| Compound | Symmetry | Functional | Shear modulus [GPa] | Young's modulus of elasticity [GPa] |
|---|---|---|---|---|
| cubic Pd₅Se₈ | F-43m | DFT (r2SCAN) | 14 | 38 |